compound	case	theory	Eckart tunneling factor at the highest transition state (100 °C)	Eckart tunneling factor at the highest transition state (200 °C)	Eckart tunneling factor at the highest transition state (300 °C)	Eckart tunneling factor at the highest transition state (400 °C)
the gas-phase reaction Hf(MeCp)2(CH3)2 + Si(NH2)4 → Hf(NHSi(NH2)3)(MeCp)2(CH3) + CH4	second reactant: a molecular model of an amino group; surface modeled: silicon nitride	ωB97M-V//ωB97X-D3(BJ)	4.2	2.3	1.7	1.5
gas-phase ligand exchange WH2Cp2 + Al(CH3)2Cl → WHCp2Cl + AlH(CH3)2	-	ωB97M-V//ωB97X-D3(BJ)	1	1	1	1